First-principles data

Task: estimate the rev-vdW-DF2 result for the band of the bend of CH bonded to two C and Ru (the 2nd highest in wavenumber of 6 such; one mode per cell) at the reacting site before the step O-Ru(C5H5)(CO)2* + H2O → O-Ru(OH)(CO)2* + CpH (earlier: RuCpEt(CO)2 binds at O-H and loses Et as C2H6) on SiO₂(101) (α-cristobalite, 4.9 single silanols/nm²) (A_cell = 1.6 nm²) (remark: such values missed their lab check in r2SCAN+rVV10).
Answer: harmonic wavenumber 1241 cm-1